First-principles data

r2SCAN meta-GGA gives HfPtAu [P4/nmm] a mean Bader charge (Hf) of 1.94 e, a mean Bader charge (Pt) of -1.14 e and a mean Bader charge (Au) of -0.79 e.
r2SCAN meta-GGA gives Fr1 H4 N2 O2 P1 [P43212, No. 96] a mean Bader charge (Fr) of 0.91 e, a mean Bader charge (P) of 3.74 e, a mean Bader charge (O) of -1.58 e, a mean Bader charge (N) of -1.59 e and a mean Bader charge (H) of 0.42 e.
r2SCAN meta-GGA gives CoNi3As2 (cobalt nickel arsenide) [Ibam, No. 72] a mean Bader charge (Co) of 0.09 e, a mean Bader charge (Ni) of 0.16 e and a mean Bader charge (As) of -0.29 e.
r2SCAN meta-GGA predicts that the Nb-V-Mo compound Nb3VMo8 [Immm, No. 71] has a mean Bader charge (Nb) of 0.59 e, a mean Bader charge (V) of 0.71 e and a mean Bader charge (Mo) of -0.31 e.